r2SCAN gives Co3 Fe4 Ni1 (Cmmm) (-1.5% [010] uniaxial strain) a magnetic moment of 2.28 μB per atom. PBEsol predicts that Fe1 Mn2 Pt1 (Pmmm) (remark: not the ground state; doubtful) has a magnetic moment of 0.49 μB per atom.